* Ca(H₂SO₄)₂(HSO₄)₂ (space group P1̄), (010) face, outermost layer 2 H (out of H₂O₂), subsurface 2 O (out of H₂O₂) and O: r²SCAN+rVV10 outward displacement of the outermost H atoms relative to the slab centre -1.02 Å
* Ti₄ZnN₂ (titanium zinc nitride) (space group Cmcm), (130) face, outermost layer Zn, subsurface 3 Ti: DFT (r2SCAN) outward displacement of the outermost Zn atoms relative to the slab centre 0.14 Å
* YRh₂B₂C (space group I4/mmm), (112) face, outermost layer B, subsurface YRh₂C: DFT (r2SCAN) outward displacement of the outermost B atoms relative to the slab centre -0.38 Å
* TlCdBr₃ (thallium cadmium bromide) (space group Pnma), (101) face, outermost layer Br, subsurface Tl: r²SCAN+rVV10 outward displacement of the outermost Br atoms relative to the slab centre -0.05 Å
* Co(OH)2 (space group C2/m), (001) surface, ending in H over O: r²SCAN+U+rVV10 outward displacement of the outermost H atoms relative to the slab centre -0.01 Å
* CeCo₃B₂ (cerium cobalt boride) (space group P6/mmm), (0001) face, outermost layer half a layer of CeB₂, subsurface 3 Co: DFT (r2SCAN) outward displacement of the outermost Ce atoms relative to the slab centre 0.24 Å, outward displacement of the outermost B atoms relative to the slab centre -0.36 Å
* CaCo₂Si₂ (calcium cobalt silicide) (space group I4/mmm), (001) face, outermost layer half a layer of Ca, subsurface Si: DFT (r2SCAN) outward displacement of the outermost Ca atoms relative to the slab centre -0.19 Å
* beta-BiFeO3 (space group Pnma), (110) surface, ending in Bi over half a plane of O, O and O: r²SCAN+U outward displacement of the outermost Bi atoms relative to the slab centre -0.01 Å
* Ba₄AgAuO₆ (barium silver gold oxide) (space group Cmcm), (100) face, outermost layer O, subsurface O and 2 Ba: DFT (r2SCAN) outward displacement of the outermost O atoms relative to the slab centre -0.06 Å
* CdSe (cadmium selenide) (space group P6₃mc), (101̄0) face, outermost layer CdSe, subsurface Cd₂Se₂: r²SCAN+rVV10 outward displacement of the outermost Cd atoms relative to the slab centre -0.72 Å, outward displacement of the outermost Se atoms relative to the slab centre 0.22 Å
* NdNi₂As₂ (neodymium nickel arsenide) (space group I4/mmm), (101) face, outermost layer As, subsurface Ni: DFT (r2SCAN) outward displacement of the outermost As atoms relative to the slab centre 0.03 Å
* Mg-Hf-Rh-In compound MgHfRhIn (space group P4mm), (100) face, outermost layer half a layer of RhIn, subsurface MgHf: DFT (r2SCAN) outward displacement of the outermost Rh atoms relative to the slab centre -0.28 Å, outward displacement of the outermost In atoms relative to the slab centre 0.00 Å
* MgHg2S3 (space group Imm2), (010) surface, ending in HgS over MgS: r²SCAN+rVV10 outward displacement of the outermost S atoms relative to the slab centre 0.16 Å, outward displacement of the outermost Hg atoms relative to the slab centre -0.53 Å
* La₆TaO₁₂ (lanthanum tantalum oxide) (space group R3̄), (213̄1) face, outermost layer O, subsurface O and 2 O: DFT (r2SCAN) outward displacement of the outermost O atoms relative to the slab centre -0.36 Å
* La-Au compound LaAu (space group Cmcm), (010) face, outermost layer La, subsurface Au: DFT (r2SCAN) outward displacement of the outermost La atoms relative to the slab centre -0.04 Å
* Ba(NH₃)(BH₄)₂ (space group Pnma), (001) face, outermost layer H, subsurface 2 H: DFT (r2SCAN) outward displacement of the outermost H atoms relative to the slab centre -0.04 Å
* B-type Gd₂O₃, (100) face, outermost layer half a layer of O, subsurface GdO: DFT (r2SCAN) outward displacement of the outermost O atoms relative to the slab centre -0.38 Å
* BaGa₂Sb₂ (barium gallium antimonide) (space group Pnma), (100) face, outermost layer Ga, subsurface Ba: r²SCAN+rVV10 outward displacement of the outermost Ga atoms relative to the slab centre -0.41 Å
* CuCd₂GaTe₄ (copper cadmium gallium telluride) (space group I4̄2m), (101) face, outermost layer half a layer of Cu, subsurface Te: r²SCAN+rVV10 outward displacement of the outermost Cu atoms relative to the slab centre -1.18 Å
* BaCu₂SnS₄ (barium copper tin sulfide) (space group P3₁21), (101̄1) face, outermost layer half a layer of Ba, subsurface S: DFT (r2SCAN) outward displacement of the outermost Ba atoms relative to the slab centre -0.20 Å
* Na6(PO4)2·H2O (space group C2/c), (101) surface, ending in NaO over Na: DFT (r2SCAN) outward displacement of the outermost Na atoms relative to the slab centre -0.04 Å, outward displacement of the outermost O atoms relative to the slab centre 0.10 Å
* BeAlSiO4(OH) (space group P21/c), (001) surface, ending in H over half a plane of O, BeO (out of BeSiO2), half a plane of Al, SiO (out of BeSiO2), half a plane of O, O and H: DFT (r2SCAN) outward displacement of the outermost H atoms relative to the slab centre -0.34 Å
* SrCuSb (strontium copper antimonide) (space group P6₃/mmc), (101̄0) face, outermost layer Cu (out of CuSb), subsurface Sb (out of CuSb) and 2 Sr: r²SCAN+rVV10 outward displacement of the outermost Cu atoms relative to the slab centre -0.40 Å
* vacancy-ordered double perovskite Cs₂HfI₆, (110) face, outermost layer half a layer of I, subsurface Cs₂HfI₂: r²SCAN+rVV10 outward displacement of the outermost I atoms relative to the slab centre -0.02 Å